Calculations on a nanosheet of AlOCl (in the FeOCl lattice) with WC yield an ionization potential of 7.87 eV.